Calculated properties

substitutional S at the Al site of the Σ5 (210)[001] symmetric tilt grain boundary in CsCl-type NiAl, A = 0.73 nm² per solute by RPBE (remark: not checked against measurements) → solute segregation energy to the energetically preferred site from a substitutional site in bulk NiAl (negative if bound) -1.56 eV
Cl substituting for Al at the coincidence interface of NiAl(110) with bcc Ta(110), substituting on the most open Al site, one solute atom per 0.70 nm², matched at 2:3 surface cells, rotated by 0°, Ta strained by 0.1% and 0.1% by DFT (r2SCAN) (remark: not checked against measurements; an idealized interface, with no sites tried inside the Ta) → solute segregation energy, referenced to a substitutional site in bulk NiAl (negative values favour segregation) -1.75 eV